DFT results

- aqueous cleavage of the Si-Cl bond of Si(OSiH3)(OH)2-Cl (a cluster model of SiO2 with leftover Cl) by HF, extra explicit waters: 3, etchant: 1 M, mechanism: associative: r2SCAN-D4/SMD//B3LYP-D4 (remark: this method missed its lab check) Gibbs energy barrier at 25 °C (largest rise from the reactants or any minimum reached first) 38.4 kJ/mol, log10 of the Eyring rate per bond in s⁻¹ (25 °C, 1 mol/L of etchant) 6.1
- aqueous oxidation of the Si-C bond of Si(OSiH3)3-CH3 (a cluster model of a low-k organosilicate) by peracetic acid, 3 additional explicit water molecules, 1 M etchant, stepwise oxidation: ωB97M-V/SMD//B3LYP-D4 (remark: this method missed its lab check; probably too high, as this functional overestimates saddles with a long O-O bond) Gibbs energy barrier at 25 °C (largest rise from the reactants or any minimum reached first) 169.8 kJ/mol, log10 of the Eyring rate per bond in s⁻¹ (25 °C, 1 mol/L of etchant) -17.0, log10 of the second-order Eyring rate constant per bond in L mol⁻¹ s⁻¹ (25 °C, dilute limit) -17.0
- H3O⁺-mediated Hf–O bond hydrolysis in Hf(OH)3–OHf(OH)3 (HfO2 cluster model) in aqueous solution, no further explicit waters, etchant at 1 mol/L, hydrolysis: ωB97M-V/SMD//B3LYP-D4 (remark: this method missed its lab check; the metal has fewer neighbors than in many solids, so may react far more easily than its film; the metal may hold too few waters; with so few waters the separated reactants lie too high, so the etchant seems too reactive; ωB97M-V's barriers on metals are below measured ones; forms with a further bridge, which can be much lower, were left out) Gibbs energy barrier at 25 °C (largest rise from the reactants or any minimum reached first) 67.0 kJ/mol, log10 of the Eyring rate per bond in s⁻¹ (25 °C, 1 mol/L of etchant) 1.1
- Si-Si scission by F⁻(aq) (Si model cluster: SiH2(OH)-SiH3), extra explicit waters: 3, etchant: 1 M, mechanism: associative: PBE0-D3(BJ)/SMD//B3LYP-D4 (remark: this method missed its lab check) Gibbs energy barrier at 25 °C (largest rise from the reactants or any minimum reached first) 52.6 kJ/mol, log10 of the Eyring rate per bond in s⁻¹ (25 °C, 1 mol/L of etchant) 3.6
- Si-H bond oxidation by H2O2 in water (SiGe cluster model SiH(GeH3)2-H), 3 additional explicit water molecules, 1 M etchant, stepwise oxidation: r2SCAN-D4/SMD//B3LYP-D4 (remark: this method missed its lab check) Gibbs energy barrier at 25 °C (largest rise from the reactants or any minimum reached first) 100.6 kJ/mol, log10 of the Eyring rate per bond in s⁻¹ (25 °C, 1 mol/L of etchant) -4.8
- Si–Ge bond oxidation in SiH(SiH3)2-GeH3 (SiGe model cluster) by aqueous HO2⁻, 3 additional explicit water molecules, 1 M etchant, stepwise oxidation: ωB97M-V/SMD//B3LYP-D4 (remark: this method missed its lab check; ωB97M-V's barriers for Ge and SiGe are far above those from measured etch rates) Gibbs energy barrier at 25 °C (largest rise from the reactants or any minimum reached first) 49.9 kJ/mol, log10 of the Eyring rate per bond in s⁻¹ (25 °C, 1 mol/L of etchant) 4.0, log10 of the second-order Eyring rate constant per bond in L mol⁻¹ s⁻¹ (25 °C, dilute limit) 4.0
- NH3-aided reaction of SiF3-NHSiH3 (SiN cluster model) with liquid water to break the Si-N bond, 1 M etchant, 3 more waters treated explicitly, associative channel, distinct from the lowest-lying path found: PBE0-D3(BJ)/SMD//B3LYP-D4 (remark: this method missed its lab check; the vibrations don't confirm a saddle; ωB97M-V's Si-N barriers are far below those from measured etch rates) Gibbs energy barrier at 25 °C (largest rise from the reactants or any minimum reached first) 30.0 kJ/mol
- aqueous-phase Si–H scission by HF2⁻ in the SiH(SiH3)2-H cluster model of Si, 1 further explicit water, etchant at 1 mol/L, associative path: ωB97M-V/C-PCM//B3LYP-D4 (remark: this method missed its lab check; B3LYP-D4 and ωB97M-V disagree, so the saddle may be misplaced; with so few waters the separated reactants lie too high, so the etchant seems too reactive) Gibbs energy barrier at 25 °C (largest rise from the reactants or any minimum reached first) 87.1 kJ/mol, log10 of the Eyring rate per bond in s⁻¹ (25 °C, 1 mol/L of etchant) -2.5
- the aqueous cleavage of the Si-O bond of Si(OH)-O at a corner of the prism Si6O9, on the edge between its two triangles, whose other corners bear H (a cluster model of SiO2) by HF, 3 further explicit waters, etchant at 1 mol/L, associative path: PBE0-D3(BJ)/SMD//B3LYP-D4 (remark: this method missed its lab check) Gibbs energy barrier at 25 °C (largest rise from the reactants or any minimum reached first) 66.4 kJ/mol, log10 of the Eyring rate per bond in s⁻¹ (25 °C, 1 mol/L of etchant) 1.2
- H3PO4-aided reaction of Si(NH2)2(OH)-NH2 (SiN cluster model) with liquid water to break the Si-N bond, 1 M etchant, 3 more waters treated explicitly, associative channel, distinct from the lowest-lying path found: ωB97M-V/SMD//B3LYP-D4 (remark: this method missed its lab check; ωB97M-V's Si-N barriers are far below those from measured etch rates) Gibbs energy barrier at 25 °C (largest rise from the reactants or any minimum reached first) 32.9 kJ/mol
- the aqueous cleavage of the Ga-P bond of Ga(OH)2(H2O)-PH2 (a cluster model of GaP) by OH⁻, no further explicit waters, etchant at 1 mol/L, an alternative to the lowest path found, hydrolysis: ωB97M-V/SMD//B3LYP-D4 (remark: this method missed its lab check; the metal has fewer neighbors than in many solids, so may react far more easily than its film; the metal may hold too few waters; with so few waters the separated reactants lie too high, so the etchant seems too reactive; ωB97M-V's barriers on metals are below measured ones) Gibbs energy barrier at 25 °C (largest rise from the reactants or any minimum reached first) 125.5 kJ/mol
- SiF3-OSi(OH)3 + HF2⁻ + NH4⁺ reaction (aqueous, Si-O cleavage, SiO2 cluster model), extra explicit H2O: 3, etchant: 1 mol/L, preassociated, mechanism: associative: r2SCAN-D4/SMD//B3LYP-D4 (remark: this method missed its lab check) Gibbs energy barrier at 25 °C (largest rise from the reactants or any minimum reached first) 20.9 kJ/mol, log10 of the Eyring rate per bond in s⁻¹ (25 °C, 1 mol/L of preassociated etchant) 9.1
- the aqueous cleavage of the Si-N bond of Si(CH2SiH3)(OH)2-NHSiH3 (a cluster model of SiCN) by acid hydrolysis with H3O⁺, 3 further explicit waters, etchant at 1 mol/L, associative path: ωB97M-V/SMD//B3LYP-D4 (remark: this method missed its lab check; ωB97M-V's Si-N barriers are far below those from measured etch rates) Gibbs energy barrier at 25 °C (largest rise from the reactants or any minimum reached first) 44.9 kJ/mol, log10 of the Eyring rate per bond in s⁻¹ (25 °C, 1 mol/L of etchant) 4.9, log10 of the second-order Eyring rate constant per bond in L mol⁻¹ s⁻¹ (25 °C, dilute limit) 4.9
- the aqueous cleavage of the Si-O bond of Si(OH)3-OSiH3 (a cluster model of SiO2) by acid hydrolysis with H3O⁺, 3 further explicit waters, etchant at 1 mol/L, an alternative to the lowest path found, associative path: ωB97M-V/SMD//B3LYP-D4 (remark: this method missed its lab check; probably too high, as the hydronium must stay beside the bond) Gibbs energy barrier at 25 °C (largest rise from the reactants or any minimum reached first) 90.7 kJ/mol
- NH3-aided reaction of Si(NHSiH3)2(OH)-NHSiH3 (SiN cluster model) with liquid water to break the Si-N bond, extra explicit waters: 3, etchant: 1 M, mechanism: associative: ωB97M-V/C-PCM//B3LYP-D4 (remark: this method missed its lab check; ωB97M-V's Si-N barriers are far below those from measured etch rates) Gibbs energy barrier at 25 °C (largest rise from the reactants or any minimum reached first) 80.2 kJ/mol, log10 of the Eyring rate per bond in s⁻¹ (25 °C, 1 mol/L of etchant) -1.3
- Si-O bond breaking by NH3(aq) in SiO2 modeled as a Si(OH)3-OSiH3 cluster, extra explicit waters: 3, etchant: 1 M, mechanism: associative: r2SCAN-D4/SMD//B3LYP-D4 (remark: this method missed its lab check) Gibbs energy barrier at 25 °C (largest rise from the reactants or any minimum reached first) 101.4 kJ/mol, log10 of the Eyring rate per bond in s⁻¹ (25 °C, 1 mol/L of etchant) -5.0